Q: What does ωB97X-D3(BJ) give for the gas-phase oxidative-addition pathway from RhCl(CO) + Si2H6 to Rh(SiH3)2Cl(CO)?
A: The reaction entropy change ΔS at 298 K and a pressure of 1 bar is -153.4 J/(mol K) and the ΔZPVE from reactants to products is 9.8 kJ mol⁻¹.

Task: estimate the ωB97X-D3(BJ) result for the ligand-exchange pathway from ZnCl2 + SiH2Cl2 to ZnHCl + SiHCl3 in the gas phase.
Answer: reaction entropy change ΔS at 298 K and a pressure of 1 bar -2.4 J/(mol K) and ΔZPVE from reactants to products -3.4 kJ mol⁻¹

Q: What does ωB97X-D3(BJ) (ωB97X-V for some structures) give for the gas-phase oxidative addition Ru(C6H6) + HI → RuH(C6H6)I?
A: The reaction entropy change ΔS at 298 K and a pressure of 1 bar is -136.1 J/(mol K) and the ΔZPVE from reactants to products is 13.9 kJ mol⁻¹.

Q: What does ωB97X-D3(BJ) give for the insertion CoCl2(g) + SiH2(g) → Co(SiH2Cl)Cl(g) (remark: the bond is only partly broken in the product)?
A: The reaction entropy change ΔS at 298 K and a pressure of 1 bar is -131.5 J/(mol K) and the ΔZPVE from reactants to products is 14.3 kJ mol⁻¹.

Task: estimate the ωB97X-D3(BJ) result for the ligand-exchange pathway from Pt(CH3)2(CO)2 + Si2H6 to PtH(CH3)(CO)2 + CH3SiH2SiH3 in the gas phase.
Answer: reaction entropy change ΔS at 298 K and a pressure of 1 bar 19.2 J/(mol K) and ΔZPVE from reactants to products 1.2 kJ mol⁻¹

Task: estimate the ωB97X-D3(BJ) result for the gas-phase ligand exchange TiBr4 + Al(C2H5)3 → Ti(C2H5)Br3 + Al(C2H5)2Br.
Answer: reaction entropy change ΔS at 298 K and a pressure of 1 bar 24.1 J/(mol K) and ΔZPVE from reactants to products 0.2 kJ mol⁻¹

Task: estimate the ωB97X-D3(BJ) (ωB97X-V for some structures) result for the gas-phase reaction MoOF4 + cyclo[NHSiH2NHSiH2] → Mo(cyclo[NSiH2NHSiH2])(OH)F4 (second reactant: a molecular model of a silazane ring of two Si; surface modeled: silicon nitride) (remark: a structure keeps a stray imaginary mode).
Answer: reaction entropy change ΔS at 298 K and a pressure of 1 bar -168.6 J/(mol K) and ΔZPVE from reactants to products 5.3 kJ mol⁻¹

Q: What does ωB97X-D3(BJ) (ωB97X-V for some structures) give for the gas-phase oxidative addition Ru(PhEt) + NH3 → RuH(PhEt)(NH2) (PhEt: ethylbenzene)?
A: The reaction entropy change ΔS at 298 K and a pressure of 1 bar is -165.6 J/(mol K) and the ΔZPVE from reactants to products is 6.6 kJ mol⁻¹.

Q: What does ωB97X-D3(BJ) give for the gas-phase oxidative addition CoCp(CO) + CH4 → CoH(CH3)Cp(CO) (remark: a species has a lower, rearranged form; a species is a high-lying singlet, not what would really form)?
A: The reaction entropy change ΔS at 298 K and a pressure of 1 bar is -158.4 J/(mol K) and the ΔZPVE from reactants to products is 6.3 kJ mol⁻¹.

Q: What does ωB97X-D3(BJ) give for the gas-phase reaction Ru(C2H5)Cp(CO) + B(OH)(OSiH3)2 → RuH(OB(OSiH3)2)(C2H5)Cp(CO) (second reactant: a molecular model of boron's hydroxyl; surface modeled: silica) (remark: a species has a lower, rearranged form)?
A: The reaction entropy change ΔS at 298 K and a pressure of 1 bar is -185.0 J/(mol K) and the ΔZPVE from reactants to products is 0.7 kJ mol⁻¹.

Q: What does ωB97X-D3(BJ) give for the ligand-exchange pathway from AlH(CH3)2 + Zn(C2H5)2 to AlH(C2H5)(CH3) + Zn(C2H5)(CH3) in the gas phase?
A: The reaction entropy change ΔS at 298 K and a pressure of 1 bar is 9.4 J/(mol K) and the ΔZPVE from reactants to products is 0.2 kJ mol⁻¹.

Q: What does ωB97X-D3(BJ) (ωB97X-V for some structures) give for the gas-phase oxidative addition Ru(PhEt) + SiH2Cl2 → Ru(SiH2Cl)(PhEt)Cl (PhEt: ethylbenzene)?
A: The reaction entropy change ΔS at 298 K and a pressure of 1 bar is -192.3 J/(mol K) and the ΔZPVE from reactants to products is 8.4 kJ mol⁻¹.

Q: What does ωB97X-D3(BJ) give for the gas-phase reaction HN(CH3)2 + Si(OCH3)(OSiH3)3 → Si(OH)(OSiH3)3 + N(CH3)3 (second reactant: a molecular model of a methoxy group; surface modeled: silica)?
A: The reaction entropy change ΔS at 298 K and a pressure of 1 bar is -17.7 J/(mol K) and the ΔZPVE from reactants to products is -1.9 kJ mol⁻¹.

Q: What does ωB97X-D3(BJ) give for the ligand-exchange pathway from SiCl(CH3)3 + SiH2Cl2 to SiCl2(CH3)2 + SiH2ClCH3 in the gas phase?
A: The reaction entropy change ΔS at 298 K and a pressure of 1 bar is 7.9 J/(mol K) and the ΔZPVE from reactants to products is -0.1 kJ mol⁻¹.

Q: What does ωB97X-D3(BJ) give for the ligand-exchange pathway from MoCl5 + AlH3 to MoHCl4 + AlH2Cl in the gas phase?
A: The reaction entropy change ΔS at 298 K and a pressure of 1 bar is 27.3 J/(mol K) and the ΔZPVE from reactants to products is 6.4 kJ mol⁻¹.

Task: estimate the ωB97X-D3(BJ) result for the gas-phase reaction Hf(N(CH3)2)3Cp + HOSiH2OSiH2OH → Hf(OSiH2OSiH2OH)(N(CH3)2)3 + CpH (second reactant: a molecular model of a pair of neighbouring silanols; surface modeled: silica) (remark: the new group bends back onto the metal, which a surface may not allow; a species has a lower, rearranged form).
Answer: reaction entropy change ΔS at 298 K and a pressure of 1 bar -15.9 J/(mol K) and ΔZPVE from reactants to products -2.6 kJ mol⁻¹

Task: estimate the ωB97X-D3(BJ) result for the gas-phase protolysis Ir(C2H4)2Cp + HCl → Ir(C2H4)2Cl + CpH.
Answer: reaction entropy change ΔS at 298 K and a pressure of 1 bar 41.4 J/(mol K) and ΔZPVE from reactants to products 5.9 kJ mol⁻¹

Q: What does ωB97X-D3(BJ) give for the gas-phase oxidative addition Ir(EtCp) + HI → IrH(EtCp)I?
A: The reaction entropy change ΔS at 298 K and a pressure of 1 bar is -167.6 J/(mol K) and the ΔZPVE from reactants to products is 14.3 kJ mol⁻¹.

Task: estimate the ωB97X-D3(BJ) result for the gas-phase reaction NH3 + SiH(NH2)3 → H2 + Si(NH2)4 (second reactant: a molecular model of a hydride on nitride; surface modeled: silicon nitride).
Answer: reaction entropy change ΔS at 298 K and a pressure of 1 bar -49.9 J/(mol K) and ΔZPVE from reactants to products -14.4 kJ mol⁻¹

Q: What does ωB97X-D3(BJ) give for the reaction of Al(CH3)3 with N2H4 to form Al(NH2NH)(CH3)2 and CH4 in the gas phase?
A: The reaction entropy change ΔS at 298 K and a pressure of 1 bar is -28.6 J/(mol K) and the ΔZPVE from reactants to products is -0.3 kJ mol⁻¹.

Task: estimate the ωB97X-D3(BJ) result for the ligand-exchange pathway from Nb(CH3)3Cl2 + Si2H6 to NbH(CH3)3Cl + SiH3SiH2Cl in the gas phase.
Answer: reaction entropy change ΔS at 298 K and a pressure of 1 bar 22.5 J/(mol K) and ΔZPVE from reactants to products 0.6 kJ mol⁻¹

Task: estimate the ωB97X-D3(BJ) result for the ligand-exchange pathway from RhCl(CO)2 + Al(C2H5)3 to Rh(C2H5)(CO)2 + Al(C2H5)2Cl in the gas phase.
Answer: reaction entropy change ΔS at 298 K and a pressure of 1 bar -14.0 J/(mol K) and ΔZPVE from reactants to products 1.2 kJ mol⁻¹

Task: estimate the ωB97X-D3(BJ) result for the insertion ZnCl2(g) + SiCl2(g) → Zn(SiCl3)Cl(g).
Answer: reaction entropy change ΔS at 298 K and a pressure of 1 bar -156.4 J/(mol K) and ΔZPVE from reactants to products 6.0 kJ mol⁻¹

Task: estimate the ωB97X-D3(BJ) result for the gas-phase protolysis Pt(CH3)3Cp + CH3OH → Pt(CH3O)(CH3)2Cp + CH4.
Answer: reaction entropy change ΔS at 298 K and a pressure of 1 bar -43.0 J/(mol K) and ΔZPVE from reactants to products -3.6 kJ mol⁻¹

Q: What does ωB97X-D3(BJ) give for the gas-phase oxidative addition of SiH2Cl2 to Ru(dmbd)(CO)2 to give Ru(SiH2Cl)(dmbd)Cl(CO)2 (dmbd: 2,3-dimethylbutadiene)?
A: The reaction entropy change ΔS at 298 K and a pressure of 1 bar is -183.5 J/(mol K) and the ΔZPVE from reactants to products is 6.1 kJ mol⁻¹.

Task: estimate the ωB97X-D3(BJ) result for the gas-phase abstraction Ir(MeCp)(chd) + Cl → Ir(cyclo[C(CH2)CHCHCHCH])(chd) + HCl (chd: 1,3-cyclohexadiene).
Answer: reaction entropy change ΔS at 298 K and a pressure of 1 bar 22.9 J/(mol K) and ΔZPVE from reactants to products -18.3 kJ mol⁻¹

Task: estimate the ωB97X-D3(BJ) result for the gas-phase insertion Al(CH3CH(CH3)O)(CH3)2 + SiCl2 → Al(CH3CH(CH3)O)(SiCl2CH3)(CH3).
Answer: reaction entropy change ΔS at 298 K and a pressure of 1 bar -189.0 J/(mol K) and ΔZPVE from reactants to products 9.8 kJ mol⁻¹

Task: estimate the ωB97X-D3(BJ) result for the ligand-exchange pathway from WOF4 + Zn(C2H5)2 to WO(C2H5)F3 + Zn(C2H5)F in the gas phase.
Answer: reaction entropy change ΔS at 298 K and a pressure of 1 bar 3.6 J/(mol K) and ΔZPVE from reactants to products 1.5 kJ mol⁻¹

Q: What does ωB97X-D3(BJ) give for the gas-phase reaction Ru(EtCp)(dmpd) + C6H5OH → Ru(OC6H5)(EtCp) + Hdmpd (second reactant: a molecular model of a phenolic hydroxyl; surface modeled: an oxidised carbon mask, or a resist; Hdmpd: 2,4-dimethyl-1,3-pentadiene, dmpd: 2,4-dimethylpentadienyl) (remark: the new group bends back onto the metal, which a surface may not allow)?
A: The reaction entropy change ΔS at 298 K and a pressure of 1 bar is 39.6 J/(mol K) and the ΔZPVE from reactants to products is -8.0 kJ mol⁻¹.

Q: What does ωB97X-D3(BJ) give for the gas-phase abstraction Pt(MeCp)(CH3)3 + CH3 → Pt(MeCp)(CH2)(CH3)2 + CH4?
A: The reaction entropy change ΔS at 298 K and a pressure of 1 bar is -4.2 J/(mol K) and the ΔZPVE from reactants to products is 3.1 kJ mol⁻¹.

Q: What does ωB97X-D3(BJ) give for the reaction of ScCl3 with H2O2 to form Sc(OOH)Cl2 and HCl in the gas phase?
A: The reaction entropy change ΔS at 298 K and a pressure of 1 bar is -9.6 J/(mol K) and the ΔZPVE from reactants to products is -8.9 kJ mol⁻¹.

Q: What does ωB97X-D3(BJ) give for the gas-phase oxidative-addition pathway from Ir(CH2CHCH2)(CO)2 + NH3 to IrH(CH2CHCH2)(NH2)(CO)2 (remark: a species has a lower, rearranged form)?
A: The reaction entropy change ΔS at 298 K and a pressure of 1 bar is -154.2 J/(mol K) and the ΔZPVE from reactants to products is 5.4 kJ mol⁻¹.